Calculated properties

BEEF-vdW run on Co2GaGe (Fm-3m) finished: DOS near EF (about ±0.4 eV) = 0.486 states/eV per atom, spin polarisation near the Fermi level = 11.15 %, maximum atom-resolved spin moment = 0.639 μ_B
PBEsol run on Zr3W3Al2C4 (P3m1) finished: DOS near EF (about ±0.4 eV) = 0.421 states/eV per atom
r²SCAN run on ZnNi4U (F-43m), point defect V_U×, 24 atoms per supercell finished: average outward displacement of the defect's nearest neighbors = -0.117 Å, greatest distance moved by any host atom = 0.605 Å
r2SCAN+rVV10 run on SnFeMn2 (F-43m) finished: formation energy from the elements = 0.08 eV atom⁻¹
HSE06 run on ordered Mg0.2Hg0.8Se0.2Te0.8(010) (Imm2), film thickness 4.6 Å finished: ionization energy = 5.56 eV
HSE12s run on PoSe3 (Im-3m), (001) surface, 11.7 Å film (remark: doubtful) finished: electron work function = 5.26 eV
vdW-DF run on Mo3TaTi(010) (Fmm2), film thickness 9.1 Å finished: electron work function = 4.12 eV
LDA run on ordered In0.375Ga0.125Al0.5N (Pm), point defect In_i×, 32 atoms per supercell (remark: doubtful) finished: net μ_spin per cell = 0.276 μ_B, maximum atom-resolved spin moment = 0.040 μ_B
PBEsol run on Sr2NiCuP2 (P-6m2), (11-20) surface, 7.9 Å film finished: electron work function = 3.35 eV
HSE06 run on CaAl2Te4 (P4/nbm) finished: a-axis lattice constant = 8.120 Å, lattice constant c = 6.709 Å, ρ = 4.538 g/cm³, avg. NN distance rNN = 2.735 Å, shortest interatomic distance = 2.616 Å
HSE06 run on Nb2WTi2C5 (R3m) finished: DOS near EF (about ±0.4 eV) = 0.254 states/eV per atom
r2SCAN+SOC run on InPt2Sc3(101) (P4/mmm), film thickness 9.4 Å (remark: doubtful: it includes the strain energy of another functional's geometry) finished: specific surface energy = 1.58 J/m2
AM05 run on CoRuSc2(110) (Fm-3m), film thickness 8.8 Å finished: electron work function = 3.42 eV
SCAN+rVV10 run on SnNi2BaSb (P4/nmm), point defect Mg_Sn, 25% Mg doping finished: DOS near EF (about ±0.4 eV) = 0.729 states/eV per atom
DD-r2SCANH run on NbKO3 (P4mm) finished: calculated maximum gap around the Fermi energy = 3.509 eV, calculated energy gap between occupied and unoccupied states = 3.509 eV
WC run on ordered Cd0.6Zn0.4Te (Cm) finished: me* = 0.07 m₀
r²SCAN run on GaB4P4Sb (I-4), point defect V_Sb×, 40 atoms per supercell finished: calculated maximum gap around the Fermi energy = 0.260 eV, calculated energy gap between occupied and unoccupied states = 0.000 eV
HSE06 run on W2B3(100) (Imm2), film thickness 9.1 Å finished: calculated band gap = 0.00 eV
LDA run on Ba2CaS3 (Immm), (100) surface, 8.6 Å film (remark: doubtful: it includes the strain energy of another functional's geometry) finished: specific surface energy = 0.80 J/m2
HSE06 run on La4H11F (Cm) finished: ρ = 4.935 g/cm³, avg. NN distance rNN = 2.281 Å, a-axis lattice constant = 15.97 Å, unit cell dimension b = 3.970 Å, lattice constant c = 6.887 Å, angle between the a and c axes of the conventional cell = 115.5 °
r²SCAN run on InY2La(100) (I-4m2), film thickness 7.1 Å finished: DOS near EF (about ±0.2 eV) = 1.528 states/eV per atom
HSE06 run on LaGe(100) (Cmcm), film thickness 11.3 Å finished: electron work function = 3.44 eV
mBEEF run on Sn2Au3Mg8 (Cmmm) finished: DOS near EF (about ±0.4 eV) = 0.302 states/eV per atom
r²SCAN run on VHf2N3 (P-3m1), point defect W_V, substitution level 1/4 (remark: doubtful) finished: DOS near EF (about ±0.4 eV) = 0.509 states/eV per atom
HSE06 run on Ga2MgGeN4 (Amm2) finished: calculated band gap = 1.66 eV
N12 run on PtMn3N (P-4m2), point defect Pt_Mn× (site 2 of 2), 40-atom supercell, elemental reference states (remark: doubtful: it includes the strain energy of another functional's geometry) finished: formation energy = 0.48 eV
PBEsol run on CrB-type AlHf finished: DOS near EF (about ±0.2 eV) = 0.586 states/eV per atom, avg. Fermi velocity vF = 4.623 10⁵ m/s
PBEsol run on AsP5, point defect Sb_P (site 2 of 5) in a sheet, substitution level 1/25 (remark: doubtful) finished: ionization energy = 4.79 eV
r2SCAN+rVV10 run on ordered Ta0.5Nb0.5WCo3Ni3 (Imm2) (remark: doubtful: it includes the strain energy of another functional's geometry) finished: ΔE_mix vs. Amm2 TaWCo3Ni3 and Amm2 NbWCo3Ni3 = -0.021 meV per atom
LDA run on berndtite (SnS2) (P-3m1), point defect B_Sn, substitution level 1/9 finished: net μ_spin per cell = 0.998 μ_B, maximum atom-resolved spin moment = 0.266 μ_B
HSE06 run on Sr2RuPt3Ge4 (P-4m2), Ag substituting for Pt (4-fold site), 1 in 9 finished: DOS near EF (about ±0.4 eV) = 0.341 states/eV per atom
r2SCAN+SOC run on ZrPtGe (Pnma), (001) surface, 7.7 Å film finished: electron work function = 4.02 eV